tetragonal SrTiO3 [I4/mcm], Mo on Ti's site, charge +1, spin 1/2, about C1 symmetry, nucleus: Ti with 6 O at 1.89 to 2.02 Å, 3.92 Å from the atom with the most spin
functional: hybrid DFT (HSE06)
remark: some of the distortion may be the host's own
net spin on the atom (in its Voronoi cell): 0.022 electrons
net d spin on the atom (in its PAW sphere): 0.022 electrons

N₂H₄* → NH₂NH* + H* on Ru(0001) precovered with 1.3 hfac nm⁻², 1.59 nm² cell, hfac: hexafluoroacetylacetonate
functional: optB88-vdW//rev-vdW-DF2
remark: the same calculation in rev-vdW-DF2 missed its lab check on clean surfaces' barriers; any barrier to entering the layer is left out
energy of the transition state relative to the gas-phase reactant: -1.25 eV

intermediate in the aqueous cleavage of the Si-O bond of Si(CH3)(OH)2-OSiH3 (a cluster model of a low-k organosilicate) by water, 6 further explicit waters, in pure water, associative path; at this point: adduct
functional: B3LYP-D4/C-PCM
Si-O distance (bond to the leaving group): 1.869 Å

HfO₂:(Si,Ce) in the polar Pca2₁ phase, on 6.25% and 6.25% of cation sites respectively, stress-free, one Hf₂₈Si₂Ce₂O₆₄ SQS, homogeneous ferroelectric reversal along the tetragonal-mediated path
functional: HSE06 on r2SCAN+rVV10 geometries
remark: not checked against measurements; the tetragonal structure is distorted; the reversed state isn't stable
barrier to reach the tetragonal phase: 9.1 meV per formula unit

hydrogen-terminated Si(001)-2×1 surface with SB steps in the rebonded configuration, reaction H* + H* → H2(g) (recombinative desorption) at the two atoms of the upper terrace's last dimer (Si-H and Ge-H), 4.73 nm² surface cell
functional: transition-state theory on HSE06-D3(BJ)//r2SCAN+rVV10
remark: r2SCAN+rVV10 missed its lab check on barriers
log10 of the rate constant of crossing the barrier in s⁻¹ (400 °C): -2.6
log10 of the rate constant of crossing the barrier in s⁻¹ (600 °C): 1.1
log10 of the rate constant of crossing the barrier in s⁻¹ (800 °C): 3.5
log10 of the rate constant of crossing the barrier in s⁻¹ (1000 °C): 5.1

a-In-Ga-O (cation ratio In:Ga = 1:5), O atom (bonded to 1 In and 2 Ga; 3.12 Å from the defect) (the lower in shift of 2 such) at interstitial H (charge -1; as a hydroxyl; nearest metals Ga at 2.4 Å, In at 2.6 Å, Ga at 2.7 Å, Ga at 2.9 Å and Ga at 2.9 Å)
functional: DFT (r2SCAN)
remark: not checked against measurements; a learned potential made the glass; metals trap two of the electrons, and in HSE06 such forms are almost never as stable as charge +1; without the cell's charged background, about 0.2 eV higher per unit of positive charge; with the core hole its sign may differ
initial-state O 1s binding-energy shift (relative to its element's mean in the defect-free film): -0.38 eV
initial-state O 1s binding-energy shift (relative to the same atom without the defect): -0.06 eV

layer-doped Pca21 HfO₂ (Y cation fraction 12.5%, adjacent cation planes parallel to the ab plane filled in succession, charge compensated by vacancies on 3.12% of the O sublattice), σ = 0, Hf₂₈Y₄O₆₂ cell, uniform +P → tetragonal → −P switching
functional: HSE06 on r2SCAN+rVV10 geometries
remark: a more distorted form of the stress-free polar phase is lower
theoretical band gap (at the transition state): 5.39 eV

SiHCl(CH₃)₂ + HCl → SiHCl₂CH₃ + CH₄ TS (protolysis, gas phase), along the singlet reaction coordinate
functional: ωB97X-D3(BJ)
Si-C distance (breaking bond): 2.11 Å
Si-C Mayer bond order (breaking bond): 0.62
H-Cl distance (breaking bond): 1.76 Å
H-Cl Mayer bond order (breaking bond): 0.32
Si-Cl distance (forming bond): 2.56 Å
Si-Cl Mayer bond order (forming bond): 0.50